compound & system & theory & remark & result \\
\hline
reduced-density amorphous InGaZnO$_4$ (ρ = 5.53 g cm⁻³) & Ga atom (bonded to 4 O; 3.54 Å from the defect) at an O vacancy holding one H (charge -1; as H on metal; the missing O was bonded to 1 In, 1 Ga and 2 Zn; nearest metals Zn at 1.9 Å, Ga at 1.9 Å, In at 2.3 Å, Zn at 2.4 Å and Ga at 3.5 Å) & r²SCAN & not checked against measurements; a learned potential made the glass; it may ionize in a larger cell; metals trap two of the electrons, and in HSE06 such forms are almost never as stable as charge +1; without the cell's charged background, about 0.2 eV higher per unit of positive charge; with the core hole its sign may differ & initial-state chemical shift of the Ga 1s binding energy from its mean in the defect-free film -0.14 eV; initial-state Ga 1s core-level shift (CLS) from the same atom's binding energy in the pristine structure 0.08 eV \\
(2×1)-reconstructed Si(100) surface with one H per dimer atom, to which 2.5 HCl per nm² are then added & recoil ejection of H from the surface, H knocked outward at 0° to the surface normal, starting 0.32 Å below the highest atom, 1 H-Si bond to the substrate, 1.18 nm² supercell at 0 K & r²SCAN & this method missed its lab check on differences between elements' cohesive energies & vertical dissociation energy for removing a neutral hydrogen atom at fixed geometry 3.72 eV \\
α-cristobalite SiO$_2$(101) surface with 4.9 single silanol groups per nm² & F atom (in F4P; bonded to P; F-P 1.60 Å; one of 2 alike) of reacted PF5 (split into F4HOP (with OH from the slab, with no bond to the surface) and F (on Si)), at a coverage of 0.61/nm² & PBEsol ΔSCF on r2SCAN+rVV10 geometries & its lab check passed, but had no case like this; other products may be lower & F 1s core-electron binding energy (CEBE) from the adsorbate-free substrate's vacuum level on a scale anchored to one measured line 692.56 eV \\
bare Ru(0001) surface & reaction [C5H7O2]* + Ru(C6H6)(chd) → [C5H7O2]Ru(C6H6)* + chd (Ru(C6H6)(chd) = (benzene)(1,3-cyclohexadiene)ruthenium) at a full inhibitor layer of acetylacetone (enol) (bound by Hacac → C5H7O2* + ½ H2; 2.5 per nm²), 1.57 nm² of surface per supercell & optB88-vdW//r2SCAN+rVV10 & not checked against measurements; from a constrained structure, not a true saddle & E$_{TS}$ relative to the separated reactants 1.93 eV; activation barrier from the adsorbed state 2.95 eV \\